Within PBEsol, MgCdZn2S4 (space group I-42m) (+0.75% uniaxial strain along [110]) (remark: without LO-TO splitting) is found to have a highest zone-center phonon of 367 cm⁻¹.